When the (110) surface of TiMo2Al (F-43m) (8.8 Å film) is calculated with r2SCAN+rVV10, the DOS within ~0.2 eV of E_F is 0.673 states/eV per atom.

When a Ti-for-In substitution (Ti(In)) (site 8 of 8) in ordered InAs₀.₆₂₅Sb₀.₃₇₅ (Pm, monoclinic) (1 out of 16) is calculated with PBEsol (remark: doubtful: the moment doesn't fit the electron count, so bands are partly filled on this k-mesh), the total magnetic moment per cell is 0.778 μB and the maximum atom-resolved spin moment is 0.588 μB.

We ran TM on a (10-10) surface slab of Zr₃C₂N (~8 Å slab cut parallel to {211} of the cubic parent structure, with O occupying the outermost C sites) and found that its DOS within ~0.2 eV of E_F is 0.481 states/eV per atom.

When the (11-20) face of SrHOBr (P6₃mc, hexagonal) (t_film = 8.3 Å) is calculated with PBEsol, the conduction band minimum below the vacuum level is 1.86 eV.

We ran PBEsol on the (10-10) face of Ba₂Pt₆GeAs (R-3m, rhombohedral) (t_film = 7.7 Å) and found that its surface energy σ is 1.07 J/m².

When a Se-for-O substitution (Se(O)) in montroydite (HgO) (Pnma, orthorhombic) (1 out of 16) is calculated with r2SCAN+D3(BJ), the calculated widest gap in the density of states around E_F is 1.330 eV and the calculated occupied-unoccupied gap is 1.330 eV. Measurements on undoped HgO (montroydite, Pnma) find a band gap of 1.9 eV.

We ran HSE12 on Y₃RhIn₂Al₃ (P-62m, hexagonal) (remark: doubtful) and found that its DOS within ~0.2 eV of E_F is 0.285 states/eV per atom.

When Ta6Mo (R-3m) is calculated with r²SCAN, the DOS within ~0.4 eV of E_F is 1.114 states/eV per atom.

When the (11-20) face of Au₂SbTe (R-3m, rhombohedral) (t_film = 8.1 Å) is calculated with mTASK (remark: doubtful), the DOS within ~0.2 eV of E_F is 0.469 states/eV per atom.

When Mn₂IrRh₂PtAlGa (I2₁2₁2₁, orthorhombic) is calculated with N12 (remark: doubtful: it includes the strain energy of another functional's geometry), the formation energy from the elements is -0.56 eV per atom.

We ran PET-OMat-S (machine-learned potential) on V2Te3 (R-3) (remark: not the ground state) and found that its V/N is 25.1 Å^3/atom.

When the (100) surface of Y3AsS2 (Immm) (7.9 Å film) is calculated with r²SCAN, the WF is 2.86 eV.